Computed values

When the (100) surface of B19 MoRh (11.0 Å slab) is calculated with PBEsol, the avg. NN distance rNN is 2.622 Å, the film thickness t from the outermost nuclear positions is 8.699 Å and the shortest interatomic contact is 2.593 Å.
We ran HSE06 on the (100) surface of Cs2AgCuBr6 [I4/mmm] (11.1 Å film) and found that its avg. NN distance rNN is 2.671 Å, its film thickness t from the outermost nuclear positions is 10.90 Å and its shortest interatomic contact is 2.321 Å.
We ran r2SCAN on the (110) surface of MgHfIr₂ [P4/mmm, No. 123] (11.4 Å slab) and found that its avg. NN distance rNN is 2.700 Å, its film thickness t from the outermost nuclear positions is 9.522 Å and its shortest interatomic contact is 2.622 Å.
When the (101) surface of NbAu₄ [I4/mmm, No. 139] (5.7 Å slab) is calculated with r2SCAN, the avg. NN distance rNN is 2.774 Å, the film thickness t from the outermost nuclear positions is 6.273 Å and the shortest interatomic contact is 2.647 Å.
We ran PBEsol on a (010) slab of Ag₃O₄ (around 9 angstroms thick, outermost oxygen swapped out for nitrogen) and found that its avg. NN distance rNN is 1.999 Å, its out-of-plane distance between the outermost atoms is 7.712 Å and its nearest-neighbor distance between a substituted site and the rest of the film is 1.974 Å.
We ran HSE06 on the (010) surface of IrAsTe [Pca21] (18.5 Å film) and found that its avg. NN distance rNN is 2.501 Å, its film thickness t from the outermost nuclear positions is 16.95 Å and its shortest interatomic contact is 2.374 Å.
We ran HSE06 on the (110) surface of Fr₂NaAlCl₆ [Fm3̄m, No. 225] (14.6 Å slab) and found that its avg. NN distance rNN is 2.635 Å, its film thickness t from the outermost nuclear positions is 14.25 Å and its shortest interatomic contact is 2.231 Å.
We ran HSE06 on the (010) surface of Cd₃HgSeTe₃ [Cm, No. 8] (11.3 Å slab) and found that its avg. NN distance rNN is 2.717 Å, its film thickness t from the outermost nuclear positions is 9.691 Å and its shortest interatomic contact is 2.593 Å.
When the (100) surface of PrAu2Si2 [I4/mmm] (4.2 Å film) is calculated with PBEsol, the avg. NN distance rNN is 2.598 Å, the film thickness t from the outermost nuclear positions is 2.228 Å and the shortest interatomic contact is 2.486 Å.
We ran HSE06+D3 on a two-dimensional crystal of Bi₂STeI₂ [Pm, No. 6] (2L) and found that its avg. NN distance rNN is 2.923 Å, its out-of-plane distance between the outermost atoms is 10.94 Å and its mean spacing of neighbouring layers is 7.081 Å.
We ran r2SCAN on the (100) surface of CaLa₂Ru [C2/m, No. 12] (6.3 Å slab) and found that its avg. NN distance rNN is 2.874 Å, its film thickness t from the outermost nuclear positions is 3.973 Å and its shortest interatomic contact is 2.663 Å.
When the (100) surface of Mg₂Cd₃Te₅ [I4̄m2, No. 119] (6.9 Å slab) is calculated with r2SCAN, the avg. NN distance rNN is 2.773 Å, the film thickness t from the outermost nuclear positions is 5.029 Å and the shortest interatomic contact is 2.727 Å.
When the (100) surface of Hf₃CoGe₂ [Pnma, No. 62] (10.5 Å slab) is calculated with r2SCAN, the avg. NN distance rNN is 2.503 Å, the film thickness t from the outermost nuclear positions is 10.33 Å and the shortest interatomic contact is 2.345 Å.
When the (010) surface of Mo₃GeSi₅ [Imm2, No. 44] (4.8 Å slab) is calculated with r2SCAN, the avg. NN distance rNN is 2.549 Å, the film thickness t from the outermost nuclear positions is 3.129 Å and the shortest interatomic contact is 2.518 Å.
When a (100) slab of V₂MoAu (ca. 9 Å thick, in the ordered crystal's own setting, outermost Au sites occupied by Cu) is calculated with PBEsol, the avg. NN distance rNN is 2.540 Å, the out-of-plane distance between the outermost atoms is 7.748 Å and the nearest-neighbor distance between a substituted site and the rest of the film is 2.521 Å.
When a (010) slab of Zr₂ZnAl (ca. 8 Å thick, in the ordered crystal's own setting, outermost Al sites occupied by Ga) is calculated with PBEsol, the avg. NN distance rNN is 2.666 Å, the out-of-plane distance between the outermost atoms is 6.415 Å and the nearest-neighbor distance between a substituted site and the rest of the film is 2.548 Å.
We ran r2SCAN on the (110) surface of HfTi₃Cu₂ [P4mm, No. 99] (6.3 Å slab) and found that its avg. NN distance rNN is 2.598 Å, its film thickness t from the outermost nuclear positions is 4.384 Å and its shortest interatomic contact is 2.536 Å.
When the (100) surface of V3C [Pmmn] (10.4 Å film) is calculated with r2SCAN, the avg. NN distance rNN is 1.987 Å, the film thickness t from the outermost nuclear positions is 8.660 Å and the shortest interatomic contact is 1.949 Å.
We ran PBEsol on the (11-20) surface of Zr4Sb2AsP [P-3m1] (9.6 Å film) and found that its avg. NN distance rNN is 2.627 Å, its film thickness t from the outermost nuclear positions is 8.124 Å and its shortest interatomic contact is 2.469 Å.
We ran r2SCAN on the (100) surface of TiW₂Mn [P4/nmm, No. 129] (4.3 Å slab) (remark: doubtful) and found that its avg. NN distance rNN is 2.580 Å, its film thickness t from the outermost nuclear positions is 2.579 Å and its shortest interatomic contact is 2.524 Å.
We ran r²SCAN+D3(BJ) on a two-dimensional crystal of Hf₂Ti₂VSe₁₀ [C2/m, No. 12] (1 layer thick) and found that its avg. NN distance rNN is 2.571 Å, its out-of-plane distance between the outermost atoms is 3.184 Å, its lattice parameter along the a axis is 3.598 Å and its unit-cell edge length b is 31.16 Å.
When the (110) surface of RhCo₂Al₃ [P4/mmm, No. 123] (6.1 Å slab) is calculated with PBEsol, the avg. NN distance rNN is 2.442 Å, the film thickness t from the outermost nuclear positions is 4.218 Å and the shortest interatomic contact is 2.364 Å.
We ran r²SCAN+D3(BJ) on a two-dimensional crystal of MoReS₃Se [P2/m, No. 10] (3L) and found that its avg. NN distance rNN is 2.399 Å, its out-of-plane distance between the outermost atoms is 15.75 Å and its mean spacing of neighbouring layers is 6.248 Å.
We ran PBEsol on the (010) surface of FeCo6Ga5 [Cmmm] (12.1 Å film) and found that its avg. NN distance rNN is 2.404 Å, its film thickness t from the outermost nuclear positions is 10.45 Å and its shortest interatomic contact is 2.341 Å.
We ran r2SCAN on the (010) surface of Rb2WF4Cl2 [C2/m] (12.3 Å film) and found that its avg. NN distance rNN is 2.258 Å, its film thickness t from the outermost nuclear positions is 11.48 Å and its shortest interatomic contact is 1.872 Å.
We ran r2SCAN on the (101) surface of YV₂Al₄ [I4/mmm, No. 139] (4.1 Å slab) and found that its avg. NN distance rNN is 2.523 Å, its film thickness t from the outermost nuclear positions is 2.509 Å and its shortest interatomic contact is 2.046 Å.
When the (11-20) surface of PdNi6 [R-3m] (6.3 Å film) is calculated with PBEsol, the avg. NN distance rNN is 2.374 Å, the film thickness t from the outermost nuclear positions is 5.539 Å and the shortest interatomic contact is 2.324 Å.
We ran r2SCAN on the (110) surface of Ag₄CuAl₃ [P2/m, No. 10] (7.4 Å slab) and found that its avg. NN distance rNN is 2.606 Å, its film thickness t from the outermost nuclear positions is 5.096 Å and its shortest interatomic contact is 2.566 Å.
When the (311) surface of CaF₂ [Fm3̄m, No. 225] (8.2 Å slab) is calculated with HSE06, the avg. NN distance rNN is 2.215 Å, the film thickness t from the outermost nuclear positions is 7.292 Å and the shortest interatomic contact is 2.112 Å.
We ran r2SCAN on the (100) surface of Fe2NiAs [I4/mmm] (7.0 Å film) and found that its avg. NN distance rNN is 2.451 Å, its film thickness t from the outermost nuclear positions is 5.356 Å and its shortest interatomic contact is 2.397 Å.
We ran r²SCAN+D3(BJ) on a two-dimensional crystal of Ta₄WSe₁₀ [Cm, No. 8] (1 layer thick) and found that its avg. NN distance rNN is 2.571 Å, its out-of-plane distance between the outermost atoms is 3.400 Å, its lattice parameter along the a axis is 3.424 Å and its unit-cell edge length b is 29.67 Å.
We ran r2SCAN on the (100) surface of CaAg₂SiSe₄ [I222, No. 23] (14.1 Å slab) and found that its avg. NN distance rNN is 2.481 Å, its film thickness t from the outermost nuclear positions is 13.49 Å and its shortest interatomic contact is 2.275 Å.